First-principles data

Task: estimate the GFN1-xTB (tight binding) result for InAlP2 [P3m1] (-1.5% (0001) biaxial strain).
Answer: energy relative to the unstrained cell 4.753 meV/atom and mean in-plane stress, positive in tension -2.179 GPa

Q: What does r2SCAN give for YbHgSn [P63mc] (+2% (0001) biaxial strain)?
A: The energy relative to the unstrained cell is 7.969 meV/atom and the mean in-plane stress, positive in tension is 2.403 GPa.

Task: estimate the N12 result for Na2TlInBr4 [P2/m] (under uniaxial strain of +3% in the [100] direction, other dimensions fixed).
Answer: energy relative to the unstrained cell 1.612 meV/atom and uniaxial stress, positive in tension 0.726 GPa

Q: What does r2SCAN+D3(BJ)-ATM give for HgZnCdSe3 [Cc] (-1% uniaxial strain along [010])?
A: The energy relative to the unstrained cell is 0.435 meV/atom and the uniaxial stress, positive in tension is -0.525 GPa.

Q: What does PET-MAD-S 1.6 (machine-learned potential) give for Li2InAlSeS3 [P1] (-1.6% (001) biaxial strain)?
A: The energy relative to the unstrained cell is 1.642 meV/atom and the mean in-plane stress, positive in tension is -0.761 GPa.

Q: What does r2SCAN give for Sr2AsI [R-3m] (+1.5% uniaxial strain along [1-100])?
A: The energy relative to the unstrained cell is 1.282 meV/atom and the uniaxial stress, positive in tension is 0.759 GPa.

Q: What does r2SCAN give for Cd3ZnS3Te [Pm] (+1% (010) biaxial strain)?
A: The energy relative to the unstrained cell is 1.412 meV/atom and the mean in-plane stress, positive in tension is 0.869 GPa.

Task: estimate the Stillinger-Weber (force field) result for Cd3ZnTe3S [Pmm2] (under uniaxial strain of -2% in the [001] direction).
Answer: energy relative to the unstrained cell 1.735 meV/atom and uniaxial stress, positive in tension -0.925 GPa

Task: estimate the GFN1-xTB (tight binding) result for B4P3Sb [Amm2] (under uniaxial strain of +1.5% in the [100] direction, other dimensions fixed).
Answer: energy relative to the unstrained cell 2.821 meV/atom and uniaxial stress, positive in tension 4.526 GPa

Task: estimate the GFN1-xTB (tight binding) result for W3MoS2Se6 [P3m1] (under biaxial strain of +1.5% in the (0001) plane, other dimensions fixed) (remark: doubtful: it relaxed to a cell whose proportions differ from the given one's by over 8%).
Answer: energy relative to the unstrained cell 5.108 meV/atom and mean in-plane stress, positive in tension 2.862 GPa

Q: What does r2SCAN give for Cd4HgSeTe4 [I-4] (under uniaxial strain of +2.4% in the [110] direction)?
A: The energy relative to the unstrained cell is 1.968 meV/atom and the uniaxial stress, positive in tension is 0.790 GPa.

Task: estimate the PET-OMat-S (machine-learned potential) result for TiNH [F-43m] (+3% shear deformation between [001] and [110]).
Answer: energy relative to the unstrained cell 2.389 meV/atom and shear stress 3.018 GPa

Task: estimate the PET-OMat-S (machine-learned potential) result for MnCo3Ga4 [P4/mmm] (under uniaxial strain of +3% in the [001] direction) (remark: doubtful: it relaxed to a cell whose proportions differ from the given one's by over 8%).
Answer: energy relative to the unstrained cell 2.530 meV/atom and uniaxial stress, positive in tension 2.271 GPa

Q: What does vdW-DF3-opt2 give for HfSnO4 [I-4m2] (+1.6% (110) biaxial strain)?
A: The energy relative to the unstrained cell is 3.690 meV/atom and the mean in-plane stress, positive in tension is 2.667 GPa.

Q: What does PET-MAD-S 1.6+D3(BJ) (machine-learned potential) give for Ba2LaNbO6 [C2/m] (+2% uniaxial strain along [010], other dimensions held)?
A: The energy relative to the unstrained cell is 3.697 meV/atom and the uniaxial stress, positive in tension is 3.653 GPa.

Task: estimate the PET-OMAD-S (machine-learned potential) result for InCu2Sn4 [R-3m] (+2% (11-20) biaxial strain).
Answer: energy relative to the unstrained cell 3.203 meV/atom and mean in-plane stress, positive in tension 1.196 GPa

Task: estimate the HSEsol result for Pt3Au6ZnHg2 [Cmm2] (-1% (100) biaxial strain) (remark: doubtful).
Answer: energy relative to the unstrained cell 1.566 meV/atom

Task: estimate the WC result for KIF2 [P63/mmc] (+1.5% (10-10) biaxial strain).
Answer: energy relative to the unstrained cell 1.275 meV/atom and mean in-plane stress, positive in tension 0.512 GPa

Q: What does r2SCAN give for LN-type ZnTiO3 (+1.5% (0001) biaxial strain)?
A: The energy relative to the unstrained cell is 5.673 meV/atom and the mean in-plane stress, positive in tension is 5.841 GPa.

Q: What does r2SCAN give for chalcopyrite AgInSe2 [I-42d] (+1% (110) biaxial strain)?
A: The energy relative to the unstrained cell is 1.247 meV/atom and the mean in-plane stress, positive in tension is 0.709 GPa.

Task: estimate the MACE-MPA-0 (machine-learned potential) result for Hg3ZnSe4 [R3m] (under biaxial strain of +2% in the (11-20) plane, other dimensions fixed).
Answer: energy relative to the unstrained cell 6.971 meV/atom and mean in-plane stress, positive in tension 1.849 GPa

Q: What does SCAN give for AlNbO4 [I-4m2] (-2% (001) biaxial strain)?
A: The energy relative to the unstrained cell is 10.41 meV/atom and the mean in-plane stress, positive in tension is -7.192 GPa.

Task: estimate the rSCAN result for rock-salt CsF [Fm-3m] (+0.8% uniaxial strain along [001]).
Answer: energy relative to the unstrained cell 1.224 meV/atom and uniaxial stress, positive in tension 0.352 GPa

Task: estimate the PBEsol result for zincblende HgS (+1.2% shear deformation between [110] and [001]).
Answer: energy relative to the unstrained cell 0.271 meV/atom and shear stress 0.289 GPa

Task: estimate the PET-OMat-S (machine-learned potential) result for B3N2P [I-4m2] (+3% uniaxial strain along [100]).
Answer: energy relative to the unstrained cell 9.968 meV/atom and uniaxial stress, positive in tension 13.48 GPa

Task: estimate the LDA result for KNa2Sb [Fm-3m] (+1.6% (001) biaxial strain).
Answer: energy relative to the unstrained cell 1.438 meV/atom and mean in-plane stress, positive in tension 0.618 GPa

Q: What does PBEsol give for BiO2 [C2/c] (under uniaxial strain of -2.4% in the [100] direction, other dimensions fixed)?
A: The energy relative to the unstrained cell is 5.048 meV/atom and the uniaxial stress, positive in tension is -4.947 GPa.

Task: estimate the PET-MAD-S 1.6 (machine-learned potential) result for ScNbO4 [Cmc21] (+1.6% biaxial strain in the (001) plane).
Answer: energy relative to the unstrained cell 5.703 meV/atom and mean in-plane stress, positive in tension 4.302 GPa

Q: What does non-SCC DFTB (tight binding) give for γ-Si3N4 [Fd-3m] (+1% (111) biaxial strain)?
A: The energy relative to the unstrained cell is 2.414 meV/atom and the mean in-plane stress, positive in tension is 4.111 GPa.

Task: estimate the SCAN+rVV10 result for laitakarite (Bi4Se3) [R-3m] (-1.5% uniaxial strain along [1-100]).
Answer: energy relative to the unstrained cell 0.841 meV/atom and uniaxial stress, positive in tension -0.759 GPa

Q: What does rigid-ion Morse (force field) give for MgO (+3.6% (110) biaxial strain)?
A: The energy relative to the unstrained cell is 24.50 meV/atom and the mean in-plane stress, positive in tension is 10.90 GPa.

Task: estimate the PBEsol result for Hg5SSeTe3 [R3m] (under uniaxial strain of +2% in the [0001] direction, other dimensions fixed).
Answer: energy relative to the unstrained cell 2.942 meV/atom and uniaxial stress, positive in tension 1.484 GPa